RPA@r2SCAN run on Ti2NbBi (P4/mmm) finished: heat of formation = -0.2 eV per atom
MS1 run on MgPbS2 (C2/m) finished: heat of formation = -1.0 eV per atom
r2SCAN+SOC run on Na2InAlSe4 (I-4) finished: heat of formation = -1.1 eV per atom
HSE06 run on Ti2Bi5S12 (C2/m) finished: heat of formation = -0.6 eV per atom
r2SCAN+rVV10 run on Mg3ZnSe2Te2 (Amm2) finished: heat of formation = -1.1 eV per atom
AM05 run on BaScZn2Ge2 (P-3m1) finished: heat of formation = -0.5 eV per atom
PBEsol+D3(BJ) run on Mg5Se2Te3 (R3m) (remark: doubtful: it includes the strain energy of another functional's geometry) finished: heat of formation = -0.9 eV per atom
r²SCAN run on Nb3Al2 (P4/mbm) finished: heat of formation = -0.3 eV per atom
HSE06 run on Au5In (R32) finished: heat of formation = -0.1 eV per atom
LDA run on cobalt diboride (Pmmn) (remark: doubtful: it includes the strain energy of another functional's geometry) finished: heat of formation = -0.2 eV per atom
r2SCAN+SOC run on Zr2TiZn (P4_2/mmc) finished: heat of formation = -0.1 eV per atom
r²SCAN run on Ga5In3Sb8 (P3m1) finished: heat of formation = -0.2 eV per atom